{"compound": "InGaAlP3", "space_group": "P3m1", "method": "PET-OMAD-S (machine-learned potential)", "V/N [A^3/atom]": 21.9}
{"compound": "InAlPSb", "space_group": "P3m1", "method": "DFT-PBEsol", "density [g/cm³]": 4.493, "mean nearest-neighbor separation [angstrom]": 2.492, "a-axis length [angstrom]": 4.247, "length of lattice vector c [angstrom]": 6.968, "average distance from the P site to its 4 nearest neighbors [angstrom]": 2.532}
{"compound": "Ca3HfCAs2", "space_group": "P-6m2", "method": "DFT (LDA)", "remark": "doubtful: it includes the strain energy of another functional's geometry", "E_form [eV atom⁻¹]": -0.51}
{"compound": "ZrSe2", "system": "two-dimensional (2D) nanosheet, +2.4% uniaxial strain along a shortest lattice vector, other dimensions held", "method": "DFT-PBE", "remark": "without LO-TO splitting", "highest phonon wavenumber at q = 0 (without LO–TO splitting) [cm⁻¹]": 243}
{"compound": "Mn3S4", "space_group": "Fd-3m", "method": "DFT-PBE", "remark": "not the ground state", "D(E) averaged from about 0.4 eV below to about 0.4 eV above EF [states/eV per atom]": 0.784, "spin polarization near EF [%]": 7.59, "maximum local spin moment [μB]": 4.019}
{"compound": "MoTiCr2N4", "space_group": "P2/m", "method": "DFT-PBEsol", "V/N [A^3/atom]": 9.0}
{"compound": "AgSe", "space_group": "F-43m", "method": "DFT (r2SCAN)", "D(E) averaged from about 0.2 eV below to about 0.2 eV above EF [states/eV per atom]": 0.924, "mean Fermi speed [10⁵ m/s]": 4.900}
{"compound": "Cu2MnGaSe4", "space_group": "I-4", "system": "+1% uniaxial strain along [001]", "method": "DFT-PBEsol", "net magnetic moment μ [μ_B/atom]": 0.50}
{"compound": "CoCuAl", "space_group": "Pm", "system": "at 2.5 GPa", "method": "DFT-PBE", "V/N [A^3/atom]": 12.2}
{"compound": "Ti2TaVS8", "space_group": "Cmm2", "system": "+0.5% biaxial strain in the (100) plane", "method": "MACE-MPA-0 (machine-learned potential)", "strain energy Es [meV per atom]": 0.510, "average in-plane normal stress (+ tensile, − compressive) [GPa]": 0.827}
{"compound": "Sb4SeS", "space_group": "P-3m1", "method": "PBE+D3(BJ)", "remark": "doubtful", "D(E) averaged from about 0.4 eV below to about 0.4 eV above EF [states/eV per atom]": 0.443}
{"compound": "NbWO4", "space_group": "I-4m2", "method": "DFT (LDA)", "a-axis length [angstrom]": 3.931, "length of lattice vector c [angstrom]": 8.333, "density [g/cm³]": 8.787, "mean nearest-neighbor separation [angstrom]": 1.966, "shortest bond length from O to its first coordination sphere [angstrom]": 1.966, "longest O–neighbour distance in the first coordination sphere [angstrom]": 2.115}
{"compound": "In4Ga3As7", "space_group": "R3m", "system": "-3% biaxial strain in the (0001) plane, other dimensions held", "method": "DFT (r2SCAN)", "strain energy Es [meV per atom]": 23.55, "average in-plane normal stress (+ tensile, − compressive) [GPa]": -5.173}
{"compound": "TaMoS2Se2", "space_group": "P-6m2", "method": "r2SCAN+D3(BJ)", "V/N [A^3/atom]": 19.9}
{"compound": "BaVSb2", "space_group": "I4/mmm", "method": "PET-OMat-S (machine-learned potential)", "E_form [eV atom⁻¹]": -0.43}
{"compound": "In3AsSb2", "space_group": "I4/mmm", "system": "-1.5% biaxial strain in the (001) plane", "method": "DFT-PBE", "V/N [A^3/atom]": 26.7}